Computed values

DFT (PBE) gives TaNbAsP [Imm2] (+0.5% isotropic strain within the (100) plane) (remark: doubtful: the k-mesh, or the interpolation on it, may be too coarse) an average DOS within approximately ±0.2 eV of the Fermi level of 0.151 states/eV per atom.

DFT (PBEsol) predicts that rock-salt ZrC [Fm-3m] has an average DOS within approximately ±0.2 eV of the Fermi level of 0.153 states/eV per atom, an average electron speed at the Fermi level of 5.636 10⁵ m/s, a modulus of rigidity (Hill average) of 173.5 GPa, a VRH-averaged elastic modulus E of 418.5 GPa, an elastic tensor component C$_{11}$ of 505.1 GPa and an elastic tensor component C$_{12}$ of 103.8 GPa. Experiment gives it a shear modulus of 164.5 GPa, a Young's modulus of 400 GPa (ceramic, typical value), a C11 of 472 GPa (single crystal, 298 K, carbon-deficient, ZrC0.89 to ZrC0.94) and a C12 of 98.7 GPa (cubic, single crystal, 298 K).

SCAN gives NaCl-type cadmium telluride an average DOS within approximately ±0.2 eV of the Fermi level of 0.376 states/eV per atom and an average electron speed at the Fermi level of 5.469 10⁵ m/s.

rVV10 gives PbSiBi$_2$ [R3m] (2 GPa) (remark: doubtful) an average DOS within approximately ±0.2 eV of the Fermi level of 0.611 states/eV per atom and an average electron speed at the Fermi level of 8.538 10⁵ m/s.